a Si dangling bond (backed by two Si and one Ge) near the interface of SiO2 on Si0.5Ge0.5(001) strained to Si, 0.8 Å into the Si0.5Ge0.5 from interface 2, total charge 0, reaction: Si• + NH3 → Si-NH2 + H | LC-ωPBE + transition-state theory with a kT/h prefactor (remark: one path at one site in one model; the bonds that change differ from those named; the released atom ends up bonded, not free; not checked against measurements) | log10 of the zero-point-corrected forward rate per second (at 125 °C): -4.4 | log10 of the zero-point-corrected forward rate per second (at 400 °C): 2.9 | log10 of the zero-point-corrected reverse rate per second (at 125 °C): -0.1 | log10 of the zero-point-corrected reverse rate per second (at 400 °C): 5.4
near-interface trivalent silicon (two Si back bonds, one O back bond), HfSiO₄ on Si(001), 0.7 Å into the Si from interface 1, the upper (001) face of Si against HfSiO4, total charge 0, reaction: Si• + HF → Si-F + H | HSE06 + transition-state theory with a kT/h prefactor (remark: one path at one site in one model; the released atom ends up bonded, not free; not checked against measurements) | log10 of the zero-point-corrected forward rate per second (at 125 °C): 2.1 | log10 of the zero-point-corrected forward rate per second (at 400 °C): 6.7 | log10 of the zero-point-corrected reverse rate per second (at 125 °C): -9.2 | log10 of the zero-point-corrected reverse rate per second (at 400 °C): 0.1